Calculated properties

| Crystal | Space group | Functional | Formation energy [eV/atom] |
|---|---|---|---|
| monoclinic Ta3Hf2MnSb2 | Pm, No. 6 | SevenNet-l3i5 (machine-learned potential) | -0.13 |